breakdown of CNH₂ already adsorbed on ruthenium (101̄5) into NH₂* and adsorbed C; RPBE//rev-vdW-DF2 (remark: not checked against measurements); reaction energy with each species adsorbed separately -0.72 eV
methylated amorphous SiO2 (a model of SiOCH), with 2.8 Si-CH3 and 1.4 OH per nm², carrying the product of O-H* + Ru(C6H6)(chd) → O-Ru(C6H6)(chd·H)*, reaction Ru(C6H6)(chd·H)* + H2 → Ru(chd·H)(H2)* + C6H6 (with further changes of bonds), 1.45 nm² supercell; optB88-vdW//r2SCAN+rVV10 (remark: not checked against measurements; one patch of a glass that a learned potential made; other bonds change too; the slab may have a lower form); energy of the adsorbed products relative to the separated reactants 0.55 eV; reaction energy from the separated reactants to the separated products 1.19 eV; desorption energy of the gaseous by-product 0.64 eV
reaction N2H4* → 2 NH2* on Mo(110) precovered with 1.1 PhEt per nm², 1.75 nm² cell, PhEt: ethylbenzene; optB88-vdW//rev-vdW-DF2 (remark: not checked against measurements); reaction energy with each species adsorbed separately -2.76 eV
otherwise H-covered Si(001)-2×1, reaction SiH2CH3* + H* → SiH2* + CH4(g) (elimination from an adsorbed fragment; the group's CH3 leaves with the other site's H) at neighbouring atoms of two dimers in one row (Si-SiH2CH3 and Si-H), 2.36 nm² cell; ωB97M-V//r2SCAN+rVV10 (remark: not checked against measurements); ΔEr at the best site identified, products at infinite separation 1.16 eV
conversion of adsorbed Ta(CH₃)₃Cl and adsorbed Al(CH₃)₂Cl₂ into adsorbed Ta(CH₃)₄Cl and adsorbed Al(CH₃)Cl₂ on Al-terminated Al₃Ta(110); r2SCAN+rVV10//rev-vdW-DF2 (remark: this method puts whole depositions too far uphill); reaction energy with each species adsorbed separately 0.30 eV
AlN(0001), with NH2 on three in four of the top Al atoms and NH3 on the rest, reaction N-H* + RuCpEt(CO)2 → N-Ru(C5H5)(CO)2* + C2H6 (RuCpEt(CO)2 = dicarbonyl(cyclopentadienyl)(ethyl)ruthenium), 1.00 nm² cell; optB88-vdW//r2SCAN+rVV10 (remark: not checked against measurements; the polar slab has an unscreened field); energy of the adsorbed products relative to the separated reactants -0.06 eV; reaction energy from the separated reactants to the separated products 0.35 eV; desorption energy of the gaseous by-product 0.41 eV
clean W(110), reaction F* + BF2* → BF3 (ligand's removal by a reducing agent's fragment; following BF3 → BF2* + F*; the grafted B is bonded to two W of the surface), 1.13 nm² surface cell; rev-vdW-DF2//r2SCAN+rVV10 (remark: not checked against measurements); ΔE to the non-interacting products (reaction energy) 0.51 eV; E_rxn, adsorbed final state, no desorption -0.10 eV; desorption energy of the gaseous product 0.61 eV
amorphous Al₂O₃ with 7.2 OH per 100 Å² of surface, reaction [C8H17S]* + MoCl5 → Cl* + [C8H17S]MoCl4 at a full inhibitor layer of 1-octanethiol (bound by OctSH + OH* → C8H17S* + H2O; 4.5 per nm²), 1.11 nm² supercell; r2SCAN+rVV10 (remark: not checked against measurements; one patch of a glass that a learned potential made; the separated products may be too high; the slab has a lower form); reaction energy from the separated reactants to the separated products -0.22 eV
the reaction cyclo[C(CHCH)CCHCHCH]* → cyclo[C(CHC)CCHCHCH]* + H* on Rh(211); r2SCAN+rVV10//rev-vdW-DF2 (remark: not checked against measurements; the slab's lower magnetic state isn't used); reaction energy with each species adsorbed separately -0.16 eV
the reaction CH3NCH* → CH3N* + CH* on Si-terminated hexagonal MoSi2(10-11); r2SCAN+rVV10//rev-vdW-DF2 (remark: not checked against measurements); reaction energy with each species adsorbed separately -0.42 eV
otherwise clean Ge(001)-2×1 with an in-plane strain of −1.5%, reaction PH2* → PH* + H* (decomposition of an adsorbed fragment; the group's H moves to a surface Ge atom that is two bonds from its site, and its P atom bonds to a surface Ge atom that is two bonds from its site) at the two atoms of one dimer (Ge-PH2 and Ge-H), 2.48 nm² surface cell; rev-vdW-DF2//r2SCAN+rVV10 (remark: not checked against measurements); ΔEr to the product at the lowest-energy site found 0.05 eV
chlorine abstraction from CpTiCl3* by Al(CH₃)₂* yielding CpTiCl2* and Al(CH₃)₂Cl* on the Al-terminated (110) surface of Al₃Ti; rev-vdW-DF2 (remark: this method puts whole depositions too far uphill; an adsorbate has partly split); reaction energy with each species adsorbed separately -0.81 eV
otherwise H-covered Si(110), reaction GeH3* → GeH* + H2(g) (elimination from an adsorbed fragment; the group's H leaves with one of its own H atoms) at two bonded surface atoms (Ge-GeH3 and Ge-H), 1.25 nm² cell; ωB97M-V//r2SCAN+rVV10 (remark: not checked against measurements; the surface rearranged as it relaxed); ΔE to the non-interacting products (reaction energy) 1.59 eV; E_rxn, adsorbed final state, no desorption 1.42 eV; desorption energy of the gaseous product 0.16 eV
bare Cu(111), reaction MoCl5 → MoCl4* + Cl* at a full inhibitor layer of 3-hexyne (bound by hexyne → C6H9* + ½ H2; 2.7 per nm²), 1.48 nm² cell; rev-vdW-DF2//r2SCAN+rVV10 (remark: not checked against measurements; the inhibitors move aside, over an unknown barrier); energy of the adsorbed products relative to the separated reactants -1.74 eV
*Ti(NH)F₂ → *Ti(NH)F + *F on the N/Ti-terminated TiN(100) facet; RPBE//rev-vdW-DF2 (remark: this method puts whole depositions too far uphill); reaction energy with each species adsorbed separately 0.94 eV
dissociation of adsorbed NH₂NH into adsorbed NHNH and H on F-precovered Ir(111) (13.6 F atoms per nm²), surface cell area 1.03 nm²; optB88-vdW//rev-vdW-DF2 (remark: not checked against measurements); reaction energy with each species adsorbed separately 0.37 eV